Simulation summary

Crystal, Space group, System, Functional, Remark, Result, experiment
K2NaIrCl6, "I4/m, tetragonal", "neutral antisite sodium on the potassium sublattice (NaK), 30-atom supercell", r2SCAN meta-GGA, -, average outward displacement of the defect's nearest neighbors -0.046 Å; displacement d_max of the most displaced host atom 0.619 Å, -
Fe6Pt5Ni, "Immm, orthorhombic", -, GGA-PBEsol, without LO-TO splitting, highest optical phonon frequency at Γ 259 cm-1, -
ReSTe, "F-43m, cubic", "germanium substituting for rhenium (GeRe), substituted fraction x = 1/16", SevenNet-0 (machine-learned potential), -, substitution energy E_sub 1.14 eV, -
Pb2RuBiO6, -, "(001) surface slab, film thickness ~8 Å, plane indexed on the ordered lattice, Ba replacing the outermost Pb atoms", r2SCAN meta-GGA, -, VBM depth below vacuum 2.66 eV, -
Sc2Hf2Zr, R-3m, "(10-11) surface, 8.2 Å film", HSE06 hybrid DFT, -, electronic density of states near the Fermi level (within about 0.2 eV) 1.024 states/eV per atom, -
GaB2P3(100) slab, "Imm2, orthorhombic", t_film = 8.4 Å, r2SCAN meta-GGA, -, CBM depth below vacuum 4.78 eV, -
Mo3VSe4Te4, "P1, triclinic", -, optPBE-vdW, -, electronic density of states near the Fermi level (within about 0.4 eV) 0.471 states/eV per atom; largest on-site spin moment 0.001 μB, -
Mn5Si3-type Zr5Si3, P63/mcm, "Bi substituting for Zr (8-fold site), 10% Bi", r2SCAN meta-GGA, -, lattice parameter a 8.076 Å; unit cell dimension c 5.596 Å; mean dopant–neighbour distance over the 8 closest atoms 2.930 Å; relative change in volume per atom 2.481 %, -
zinc(II) selenide(11-20) slab, "R3m, rhombohedral", t_film = 9.9 Å, DFT-LDA, -, CBM depth below vacuum 4.24 eV, ZnSe (F-43m): electron affinity 4.09 eV (approximate value)
Fe2Co3Pt5(110) slab, "P4/mmm, tetragonal", t_film = 3.8 Å, r2SCAN meta-GGA, -, electronic density of states near the Fermi level (within about 0.2 eV) 0.832 states/eV per atom; degree of spin polarisation around EF -64.24 %; largest on-site spin moment 3.449 μB, -
Ca8RhAg2, "C2/m, monoclinic", -, HSE06 hybrid DFT, -, calculated band gap Eg 0.00 eV, -
Ba2FeTaO6, Fm-3m, "neutral Fe vacancy, 40-atom cell", r²SCAN+rVV10, not the ground state, total magnetization of the cell 14.07 μB; largest on-site spin moment 3.739 μB, -
La3ScI4Br4, "Cm, monoclinic", -, rVV10, -, atomic volume 35.8 Å3/atom, -
Zr6MoAg(100) slab, "C2/m, monoclinic", t_film = 4.7 Å, r2SCAN meta-GGA, -, electronic density of states near the Fermi level (within about 0.2 eV) 1.098 states/eV per atom, -
BeZnTe2(010) slab, "Pmc21, orthorhombic", t_film = 7.1 Å, GGA-PBEsol, -, VBM depth below vacuum 5.20 eV, -
CaIr2Ge2, I4/mmm, "neutral Ar interstitial, 25-atom cell", r2SCAN meta-GGA, -, displacement d_max of the most displaced host atom 0.417 Å, -
zinc blende boron phosphide, -, "antimony substituting for boron (SbB), substituted fraction x = 1/27", TPSS, doubtful: it includes the strain energy of another functional's geometry, substitution energy E_sub 6.39 eV, -
SiC2N4, "Pn-3m, cubic", "platinum substituting for silicon (PtSi), substituted fraction x = 1/8", r2SCAN meta-GGA, -, calculated widest gap in the density of states around EF 3.218 eV; calculated ε(lowest unoccupied) − ε(highest occupied) 0.000 eV, -
Ru4FeAl5, "P4/mmm, tetragonal", "neutral antisite aluminum on the ruthenium sublattice (AlRu) (8-fold site), 40-atom supercell", r²SCAN+rVV10, -, degree of spin polarisation around EF -14.32 %; largest on-site spin moment 2.927 μB, -
Zr2Ti2CN3(11-20) slab, "R3m, rhombohedral", t_film = 4.7 Å, GGA-PBEsol, -, electronic density of states near the Fermi level (within about 0.2 eV) 0.402 states/eV per atom, -
nickel disilicide, "I4/mmm, tetragonal", "gold substituting for nickel (AuNi), -0.75% equibiaxial strain parallel to (001), Au doping level 12.5%", GGA-PBEsol, -, electronic density of states near the Fermi level (within about 0.4 eV) 0.314 states/eV per atom, -
MnBr2, P63mc, "sheet, 2 layers", DFT-LDA, -, "largest on-site spin moment 4.276 μB; E_MCA (positive: easy axis, negative: easy plane) 0.017 meV per atom; E_MCA/A of the film (> 0 for easy axis) 0.132 mJ/m²; μ_orb of the most magnetic element 0.017 μB", -
zinc dibromide, "I-42d, tetragonal", "gallium substituting for zinc (GaZn), substituted fraction x = 1/10", TASK, -, total magnetization of the cell 1 μB; largest on-site spin moment 0.358 μB, -
D022 VAl3, I4/mmm, "Ga substituting for Al (site 1 of 2), 1 in 27", HSE06 hybrid DFT, -, electronic density of states near the Fermi level (within about 0.4 eV) 0.189 states/eV per atom, -
Ca4PdAu2Ag, R-3m, "(11-20) surface, 7.6 Å film", GGA-PBEsol, -, E_surf 0.71 J/m², -
NbNi2Sn, Fm-3m, "(110) surface, 8.7 Å film", PET-OMat-S (machine-learned potential), -, E_surf 1.27 J/m², -
Ti5Rh3, P4/mmm, "Hf substituting for Ti (site 1 of 3), 1 in 20", r²SCAN-L, -, electronic density of states near the Fermi level (within about 0.4 eV) 0.830 states/eV per atom, -
cesium peroxide(110) slab, "Cmce, orthorhombic", t_film = 15.9 Å, HSE06 hybrid DFT, -, calculated smallest direct gap 1.974 eV, -
InGa4As5(100) slab, "I-4m2, tetragonal", t_film = 8.1 Å, vdW-DF3-opt1, -, CBM depth below vacuum 4.12 eV, -
niobium diphosphide(110) slab, "C2/m, monoclinic", t_film = 12.0 Å, vdW-DF3-opt2, -, vacuum work function 5.24 eV, -
lithium chloride, "P42/mnm, tetragonal", -, r2SCAN meta-GGA, -, calculated band gap Eg 6.61 eV, "LiCl (Fm-3m): band gap 9.5 eV (approximate, exciton absorption not clearly separated, optical absorption)"
Al2Ge2O7, P21/c, "(010) surface, 9.6 Å film", HSE06 hybrid DFT, doubtful: it includes the strain energy of another functional's geometry, E_surf 1.11 J/m², -